Calculated properties

At the r²SCAN+U+rVV10 level, AgMnF5 in #2 shows a magnetic moment of 0.43 Bohr magnetons per atom.